{"formula": "AgNi4Se8", "sg": "F-43m, No. 216", "xc": "HISS", "V/N [A^3/atom]": 19.8}